DFT-r2SCAN run on V3C (30-31) surface in P6_322 finished: surface energy = 3.01 J/m²
DFT-r2SCAN run on ErNiAl4 (021) surface in Cmcm, spin-paired calculation finished: surface energy = 1.60 J/m²